Simulation summary

At the r2SCAN level, V_N defect in the interface region of Al$_{2}$O$_{3}$ on Al$_{0.25}$Ga$_{0.75}$N(0001) (depth 1.5 Å in the Al$_{0.25}$Ga$_{0.75}$N, Ga-polar (0001) face against Al$_{2}$O$_{3}$, interface 1) (remark: one site in one model; a metastable level in HSE06; the defect moves or rebonds away from this site; a lower state of another sort isn't counted; the same calculation in HSE06 missed its lab check) shows a defect transition level (+3/+2) above E$_{V}$ of Al$_{0.25}$Ga$_{0.75}$N of 1.00 eV. At the RPBE on r²SCAN geometries level, a copper-for-ruthenium substitution in RuSi (space group Pm$\bar{3}$m, no. 221) (remark: not checked against measurements) shows a defect formation energy of dissolved Cu, chemical potentials fixed by bulk Cu and bulk Ru of 2.43 eV. At the LC-ωPBE-D3(BJ)/SMD//B3LYP-D4 level, the aqueous cleavage of the Si-Si bond of Si(NH2)3-SiH3 (a cluster model of silicon-rich nitride) by F⁻ (3 additional explicit water molecules, 1 M etchant, associative mechanism) (remark: this method missed its lab check) shows a largest free energy barrier at 25 °C measured from the reactants or any preceding minimum of 76.7 kJ/mol and a log10 of the pseudo-first-order Eyring rate constant per bond in s⁻¹ at 25 °C and 1 mol/L etchant of -0.6. At the HSE06 on r²SCAN geometries level, an O atom (bonded to 2 In and 2 Zn; 2.70 Å from the defect) at interstitial H (charge -1; as a hydroxyl; nearest metals Zn at 2.4 Å, In at 2.5 Å, Zn at 2.6 Å, In at 2.8 Å and In at 3.1 Å) in non-crystalline In-Zn oxide of metal composition In:Zn = 2:1 (remark: such values missed their lab check; a learned potential made the glass; metals trap two of the electrons, and in HSE06 such forms are almost never as stable as charge +1; includes a lasting rearrangement of the glass) shows a ¹⁷O quadrupole coupling constant (C_Q) of 2.00 MHz.